DFT results

compound & symmetry & system & theory & remark & result & experiment \\
\hline
orthorhombic LaPt & Cmcm, orthorhombic & - & r²SCAN & not checked against measurements & total Fermi surface area, summed over both spins 27.6 Å⁻²; average Fermi velocity 6.40 ×10⁵ m/s; Fermi-level DOS per atom 0.732 states/(eV atom) & - \\
AlAs (aluminum arsenide) & - & P incorporated on the Al sublattice (PAl) & HSE & - & emission bandwidth at 300 K for hole capture by a center of charge 0 0.27 eV & - \\
reaction Ru(Cp)* → Ru(cyclo[CCHCHCHCH])* + H* on Ru/Si-terminated CsCl-type RuSi(110) & - & - & rev-vdW-DF2 & this method puts whole depositions too far uphill & ΔE_rxn (species adsorbed separately) 0.67 eV & - \\
reaction Ti(N(CH3)2)2Cl* + AlH3Cl* → TiH(N(CH3)2)2Cl* + AlH2Cl* on Al-terminated Al3Ti(110) & - & - & rev-vdW-DF2 & this method missed its lab check & activation barrier from reactants adsorbed at infinite separation 0.41 eV & - \\
amorphous InGaZnO4 of low density (5.24 g/cm³) & - & In atom (with a share of the trapped electrons; neighbours O at 2.10, 2.12 and 2.15 Å; nearest metal Ga at 2.60 Å; 4.62 Å from the defect) at interstitial H (charge -1; as a hydroxyl; nearest metals Ga at 2.5 Å, In at 2.6 Å, In at 2.8 Å, In at 2.8 Å and In at 3.1 Å) & r²SCAN ΔSCF & not checked against measurements; a learned potential made the glass; metals trap two of the electrons, and in HSE06 such forms are almost never as stable as charge +1; without the cell's charged background, about 0.2 eV higher per unit of positive charge & core-electron binding energy shift ΔCEBE of In 3d from the In mean in the defect-free film -0.10 eV & - \\
cubic Y2O3 & Ia-3 & Al on Y's site, charge 0, on the Y site with 6 O at 2.25 to 2.33 Å & r²SCAN & - & q_Bader(O) averaged over 2 atoms 1.8 Å from the defect center -1.56 e; q_Bader(O) averaged over 2 atoms 1.9 Å from the defect center -1.57 e; q_Bader(O) averaged over 2 atoms 2.8 Å from the defect center -1.44 e; q_Bader(Y) averaged over 2 atoms 3.5 Å from the defect center 2.19 e; q_Bader(Y) averaged over 2 atoms 3.6 Å from the defect center 2.21 e; q_Bader(Y) averaged over 2 atoms 3.7 Å from the defect center 2.19 e & - \\
the reaction AlI3* → AlI2* + I* on Al/Co-terminated CoAl(110) & - & - & harmonic transition-state theory on RPBE//rev-vdW-DF2 & it probably has a faster way to split & log10 of the reactive sticking coefficient at 300 °C 0.0 & - \\
tetragonal NbAl3 (niobium trialuminide) & I4/mmm, tetragonal & cleavage along the (110) plane, D022 structure, cut between atomic planes 1.35 Å apart, with Al outermost on one side and Nb and Al on the other & r²SCAN & r2SCAN probably overstates the clean faces' magnetism & cleavage stress σ at an opening of 0.15 Å (unrelaxed) 16.0 GPa; cleavage stress σ at an opening of 0.3 Å (unrelaxed) 25.5 GPa; cleavage stress σ at an opening of 0.45 Å (unrelaxed) 30.3 GPa; cleavage stress σ at an opening of 0.6 Å (unrelaxed) 32.0 GPa; cleavage stress σ at an opening of 0.65 Å (unrelaxed) 32.1 GPa; cleavage stress σ at an opening of 0.8 Å (unrelaxed) 31.2 GPa & - \\
tetragonal (P42/nmc) ZrO2 with Ba on 3.12% of the cation sites and compensating vacancies on 1.56% of the O sites & - & clamped to the polar phase's (001) plane at -2% biaxial strain, in its own lowest orientation, one quasi-random Zr31BaO63 cell & HSE06 on r²SCAN+rVV10 geometries & the same calculation in r2SCAN+rVV10 missed its lab check & relative energy with respect to the ferroelectric Pca2_1 film 27.6 meV per formula unit & - \\
elementary step CH3N(C)CH2CNCH2* + * → CH3N(C)CH2CNCH* + H* on Co(0001) & - & - & r²SCAN+rVV10//rev-vdW-DF2 & not checked against measurements; its magnetic state may differ from rev-vdW-DF2's & ΔE_rxn (species adsorbed separately) -0.16 eV & - \\
4H-silicon carbide & - & P–F complex (PSi–FC), most stable configuration of each charge state & HSE & it may have changed its form; not checked against measurements & ΔE_form (-2% biaxial strain, (001) plane, q = 0) -226 meV; ΔE_form (+2% biaxial strain, (001) plane, q = 0) -638 meV; strain-induced shift in formation energy for the lowest-energy defect orientation, uniaxial stress along [100], -1% strain, q = 0 -189 meV & - \\
polar orthorhombic (Pca21) ZrO2 & - & (111) film at -2% biaxial strain, uniform polarization reversal through the tetragonal structure & r²SCAN+rVV10 & - & average volume per cation in the transition-state structure 33.55 Å³; computed band-gap energy (at the transition state) 4.64 eV & - \\
freestanding (100)-oriented tetragonal HfO2 (P42/nmc) thin film with a thickness of 8 cation layers & - & ε∥ = +3% (biaxial), both faces clean, (hkl) in the 3.6 × 3.6 × 5.2 Å setting & HSE06 on r²SCAN+rVV10 geometries & not checked against measurements; the film left that phase as it relaxed, and what it became depends on the search & slab excess energy over the equally strained bulk, divided by the combined area of both faces 1.176 J/m²; excess energy over the strain-free bulk monoclinic polymorph (P21/c) 556.1 meV per cation; size of the vacuum-level shift from one face to the other 0.00 eV & - \\
bare RuAl(110) surface & - & C atom (bonded to 3 H and C, and to Ru of the surface) of intact adsorbed acetylacetone (enol), surface coverage 1.00 nm⁻² & PBEsol ΔSCF on r²SCAN+rVV10 geometries & not checked against measurements & core-level C 1s binding-energy shift (relative to C bonded to 3 H and C in gaseous Hacac, 1.50 Å from its heavy neighbour, after adding the adsorbate-free surface's work function) -1.06 eV & - \\
B at the Σ5 (310)[001] symmetric tilt grain boundary in fcc Cu & - & substituting for Cu 2.1 Å from the boundary plane, one solute atom per 0.81 nm² & r²SCAN & this method missed its lab check & segregation energy from interstitial solution in bulk copper (negative when the solute is bound) -0.38 eV & - \\
cubic ZrN (zirconium nitride) & Fm-3m, cubic & freestanding (100) thin film (t = 0.69 nm), thickness of 3 atomic planes & PBEsol on rescaled r²SCAN geometries & this method missed its lab check on elements' work functions & Φ 2.32 eV & - \\
gaseous SnH(vinyl) & - & name: hydrido(vinyl)tin & binary-encounter-Bethe (BEB) theory on Hartree-Fock orbitals with an ωB97M-V threshold & not checked against measurements & total cross section for ionization by electron impact at 10 eV 0.510 Å²; total cross section for ionization by electron impact at 12 eV 1.50 Å²; total cross section for ionization by electron impact at 15 eV 3.03 Å²; total cross section for ionization by electron impact at 20 eV 5.30 Å²; total cross section for ionization by electron impact at 30 eV 8.14 Å²; total cross section for ionization by electron impact at 50 eV 9.86 Å² & - \\
dissociation of adsorbed SiH3CH3 into adsorbed SiH2CH3 and adsorbed H on the Si-terminated (021) surface of C49-TiSi2 (indexed with a < c < b) & - & - & r²SCAN+rVV10//rev-vdW-DF2 & not checked against measurements & ΔE_rxn (species adsorbed separately) -1.33 eV & - \\
gaseous Ru(PMe3)⁺ & - & quartet, cation of: (trimethylphosphine)ruthenium & ωB97M-V//ωB97X-D3(BJ) & the doublet is spin-contaminated, so the true gap may differ much & doublet-state electronic energy with respect to the quartet state 0.45 eV & - \\
hydroxylated α-cristobalite SiO2(101) (single silanols, 4.9 OH/nm²) & - & surface Si atom (bonded to 3 O, and to C of the adsorbate; 1.7 Å below the adsorbate-free surface's top heavy atom) beside reacted C2F4 (turned into C2HF4O (with OH from the slab, on Si)), surface coverage 0.61 nm⁻² & r²SCAN+rVV10 & other products may be lower & Si–O bond length 1.61 Å; Si–C bond length to the adsorbate 1.93 Å & - \\
N on the O sublattice at the 180° domain boundary on (010) in polar orthorhombic HfO2 (Pca2_1, No. 29) & - & with the tetragonal pattern reversed and the polar layers in register, which is locally Pbca, charge -1, defect at (0.25, 0.25, 0.25) of the non-polar parent's cell, 4-fold O site, one defect per 53 Å² of wall, wall moving with oxygen staying in its cation tetrahedron & r²SCAN on r²SCAN+rVV10 geometries & not checked against measurements & intrinsic domain-wall motion barrier (no defect) for the same wall area 2.063 eV & - \\
bond scission in Ni(CO)4* to give Ni(CO)3* and CO* on NiSi(010) with a mixed Ni–Si termination (axis convention b < a < c) & - & - & harmonic transition-state theory on rev-vdW-DF2 & this method missed its lab check on barriers; it probably has a faster way to split & log10 k_fwd (s⁻¹) at 200 °C 10.1; log10 k_fwd (s⁻¹) at 300 °C 10.6; log10 k_fwd (s⁻¹) at 400 °C 10.9; log10 kb (s⁻¹ per site, unit coverages) at 300 °C 2.6; log10 of the reactive sticking coefficient at 300 °C 0.0 & - \\
β-Si3N4(0001) with surface densities of 6.0 NH2/nm² and 6.0 NH/nm² & - & etch step (*N)2(*NH)Si(NH2) + HF(g) + HF(g) → (*N)2(*NH)SiF + HF(g) + NH3(g) (HF replacing NH2, with a second HF as the proton's relay), A = 1.50 nm² per surface cell & HSE06-D3(BJ)//r²SCAN+rVV10 & r2SCAN+rVV10 missed its lab check on barriers; a higher saddle may lie on the way; the saddle covers only a later part of the step; the saddle covers only part of the step & activation energy of the reverse reaction, measured from the adsorbed products 1.31 eV & - \\
diamond cubic Si & Fd-3m & interstitial Zr, in its lowest form at each charge & r²SCAN & the spin is unsure & (+/2+) CTL above the VBM 0.03 eV; linear pressure coefficient of ε(+2/+1) − E_VBM -13 meV/GPa; pressure coefficient of the energy separation from the (+2/+1) level up to the CBM -5 meV/GPa & Si (Fd-3m): defect level above the valence band 0.32 eV (single crystal, for Zr, double donor, interstitial Zr, DLTS) \\
CH2CHO adsorbed on Ir(111) & - & - & optB88-vdW//rev-vdW-DF2 & the same calculation in rev-vdW-DF2 missed its lab check & E_f [CH4(g)/H2O(g)/H2(g) reference] 1.89 eV & - \\
CoCl2(10-14) & - & top Co atom (originally bonded to 5 Cl) carrying 1 TMEDA (TMEDA = tetramethylethylenediamine), 1.49 nm² cell & r²SCAN+rVV10 & - & net Bader charge on the Co atom 1.23 e; total Bader charge on the ligands 0.20 e; Δz of the Co atom (positive outward) 0.40 Å; shortest cobalt–surface bond length 2.37 Å; number of surface bonds retained by the Co atom 5 & - \\
AuAl2 & Fm-3m & fluorite-type structure, in tension along [110], other stresses relaxed & RPBE & - & true stress at 1% elongation 1.06 GPa; true stress at 2.5% elongation 2.82 GPa; true stress at 5% elongation 5.82 GPa; true stress at 7.5% elongation 8.60 GPa; true stress at 10% elongation 10.3 GPa; true stress at 12.5% elongation 11.3 GPa & - \\
(Li, P)-codoped w-GaN with Li on 12.5% and P on 12.5% of cation sites & - & zero stress, one Ga36Li6P6N48 special quasirandom structure (SQS) & r²SCAN & the same calculation in r2SCAN+rVV10 missed its lab check & in-plane optical dielectric constant (perpendicular to c) 5.26; ε∞ (E ∥ c) 5.42 & - \\
O-site vacancy in 1:1 Ga:Zn amorphous oxide (cation atomic ratio) & - & electron chemical potential at the CBM, ½O2 as the reservoir & HSE & a learned potential made the glass; not checked against measurements & SD over samples of the formation energy at the ground-state site, q = +2 0.29 eV; SD over samples of the formation energy at the ground-state site, q = 0 0.10 eV & - \\
neutral Mn atom interacting with a neutral Ni atom in vacuum & - & most stable electronic state found, E = 0 for the dissociated atoms & scalar-relativistic r²SCAN & not checked against measurements & pair potential V(r) at r = 1.2 Å 23.14 eV; pair potential V(r) at r = 1.3 Å 13.50 eV; pair potential V(r) at r = 1.4 Å 7.402 eV; pair potential V(r) at r = 1.5 Å 3.638 eV; pair potential V(r) at r = 1.6 Å 1.310 eV; pair potential V(r) at r = 1.8 Å -0.917 eV & - \\
gas-phase dissociative electron attachment e⁻ + P(NMe2) → P + NMe2⁻ & - & - & r²SCAN-D4//ωB97X-D3(BJ) & not checked against measurements & 0 K thermochemical threshold energy 2.27 eV & - \\
SiH3N(CH3)2* → N(CH3)2* + SiH3* step on the Si-terminated IrSi(011) surface, indexed with b < a < c & - & - & optB88-vdW//rev-vdW-DF2 & the same calculation in rev-vdW-DF2 missed its lab check; a pose with a barely broken bond is lower; it probably has a faster way to split; only an estimate, as no saddle converged & intrinsic activation energy of the surface step, from the adsorbed reactant 0.34 eV & - \\